formula; symmetry; theory; result
TlAuUSe3; Cmcm; r²SCAN+rVV10; "Nv at 300 K 5.5e+19 cm⁻³; energy separation to the next valence band of the same spin 0.00 eV; energy distance to the opposite-spin VBM 0.46 eV"
CsZr2(PO4)3; R-3c; r²SCAN + SOC; "spin-orbit-induced spin splitting in the valence band 0.00 meV; k-linear spin-splitting coefficient of the valence band 0.00 eV Å; energy separation of the spin-split conduction bands 0.00 meV; conduction band spin splitting parameter αc 0.00 eV Å"